| crystal | space group | case | theory | result |
|---|---|---|---|---|
| ordered Mg$_{0.25}$Cd$_{0.25}$Zn$_{0.5}$O(010) surface | Amm2 | film 11.8 angstroms in thickness | GGA-PBEsol | surface energy γ 2.44 J/m² |
| trigonal Te | P3121 | under +1.2% of biaxial strain in the (0001) plane | PBE+D3(BJ) | theoretical E$_{LUMO}$ − E$_{HOMO}$ 0.064 eV |
| ordered KCl$_{0.5}$Br$_{0.5}$(110) surface | P4/mmm | film 6.6 angstroms in thickness | GGA-PBE | theoretical VBM–CBM gap 4.60 eV |
| PtSnS$_{2}$Se$_{2}$ | Pm | two-dimensional structure, 1-layer | PET-MAD-S 1.6+D3(BJ) (machine-learned potential) | cleavage energy 0.38 J/m² |
| SnSi$_{5}$ (tin silicide) | P3m1 | (11$\bar{2}$0) face, 7.9 Å layer with hydrogen surface passivation | PET-OMat-S (machine-learned potential) | γ (relative to bulk and molecular H$_{2}$) 0.017 J/m² |
| CoP (cobalt phosphide) | Pnma | (100) face, film 5.0 angstroms in thickness | DFT-LDA | work function Φ 5.40 eV |
| WMo2 | Fmmm | (100) surface, 6.3 Å film | WC | work function Φ 3.62 eV |
| intermetallic Be$_{5}$Zr | P6/mmm | neutral v$_{Zr}$ center, periodic cell with 54 atoms | r²SCAN | electronic density of states near the Fermi level (within about 0.4 eV) 0.270 states/eV per atom |